First-principles data

SrCaGaGeN (P2$_{1}$/m); DFT-r2SCAN; strontium electric field gradient (V$_{zz}$): 3.78 ×10²¹ V/m²; (V$_{xx}$ − V$_{yy}$)/V$_{zz}$ at the Sr site: 0.22; magnitude of e²qQ/h at the Sr site: 27.9 MHz; highest Sr NQR frequency: 4.63 MHz; calcium electric field gradient (V$_{zz}$): 1.54 ×10²¹ V/m²; (V$_{xx}$ − V$_{yy}$)/V$_{zz}$ at the Ca site: 0.75
Zr2VMn3 (R-3m); DFT-r2SCAN; average interband ε₂ between 800 and 2500 nm: 37
C22H30N4O12Zn3 (P-1); r2SCAN+rVV10; heat of formation: -0.50 eV atom⁻¹
Ti7WN8 (Fm-3m); DFT-r2SCAN; average interband ε₂ between 800 and 2500 nm: 31